Q: What does r2SCAN's bands fitted to HSE06's (with spin-orbit coupling) give for Cu2SiTe3 (Cc) (temperature: 900, bands: hse06, carriers: holes, doping: 19)?
A: The band gap of the bands used, in HSE06 with spin-orbit coupling is 0.83 eV.

Task: estimate the DFT-r2SCAN result for InNiNb6 (Pm-3).
Answer: calculated band gap 0.00 eV

Task: estimate the DFT-r2SCAN result for Hf2BiS (P63/mmc).
Answer: formation energy -0.83 eV per atom

Q: What does r2SCAN, Reuss's bound at 300 K give for chalcopyrite-type BeSiP2?
A: The Reuss bulk modulus at 300 K by r2SCAN is 96.8 GPa.